Calculated properties

At the DFT (PBEsol) level, Ni3Cd (space group P63/mmc) shows a DOS near EF (about ±0.4 eV) of 1.300 states/eV per atom, a near-EF spin polarization of -39.85 % and a maximum site-projected spin moment of 0.385 μ_B.

According to HSE06 hybrid DFT, the V-Mo compound VMo₂ (space group P3̄m1) has a DOS near EF (about ±0.4 eV) of 0.473 states/eV per atom.

At the DFT-LDA level, the Hf-Zn-Sn compound Hf₄ZnSn (space group P4/mmm) (1 + 1 superlattice) shows a DOS near EF (about ±0.4 eV) of 0.675 states/eV per atom.

According to rev-vdW-DF2, Mg4Ru2CuAg (space group P4/mmm) (1 + 1 superlattice) has a DOS near EF (about ±0.4 eV) of 0.496 states/eV per atom.

According to BEEF-vdW, FeCoGaGe (iron cobalt gallium germanide) (space group P4/mmm) (2 + 2 superlattice) has a DOS near EF (about ±0.4 eV) of 0.620 states/eV per atom, a near-EF spin polarization of 8.79 % and a maximum site-projected spin moment of 0.460 μ_B.

According to HSE03, Zr₄C (zirconium carbide) (space group Pm3̄m) has a DOS near EF (about ±0.4 eV) of 0.998 states/eV per atom.

At the v2-sregTM level, ordered Hf₀.₅Ti₀.₅S₂ (space group P3̄m1) (2 + 2 superlattice) shows a DOS near EF (about ±0.4 eV) of 0.388 states/eV per atom.

According to r2SCAN+SOC, Au4AgIn (space group Cmmm) has a DOS near EF (about ±0.4 eV) of 0.290 states/eV per atom.

At the r2SCAN meta-GGA level, the Sc-Ti-Cu-Al compound ScTiCuAl₃ (space group P3m1) (1 + 1 superlattice) shows a DOS near EF (about ±0.4 eV) of 0.503 states/eV per atom.

At the revTPSS level, MgLa₂N₂ (magnesium lanthanum nitride) (space group I4/mmm) shows a DOS near EF (about ±0.4 eV) of 0.366 states/eV per atom.

According to r2SCAN meta-GGA, BaPtGaGe2 (space group I4mm) has a DOS near EF (about ±0.4 eV) of 0.324 states/eV per atom.

According to WC, the Mg-Co-Ni-In compound MgCoNiIn (space group F4̄3m) has a DOS near EF (about ±0.4 eV) of 0.662 states/eV per atom and a maximum site-projected spin moment of 0.082 μ_B.

At the vdW-DF-C09 level, BiIn₂Ni₂Co₂Sb (space group Pm) (2 + 2 superlattice) shows a DOS near EF (about ±0.4 eV) of 0.839 states/eV per atom.

According to MS1, PdYAsP (space group P4/nmm) has a DOS near EF (about ±0.4 eV) of 0.658 states/eV per atom.

According to DFT (PBEsol), ordered RuSi₀.₅Ge₀.₅ (space group R3̄m) (4 + 4 superlattice) has a DOS near EF (about ±0.4 eV) of 0.209 states/eV per atom.

At the WC level, Ir₂LaAsSi (space group I4mm) shows a DOS near EF (about ±0.4 eV) of 0.425 states/eV per atom.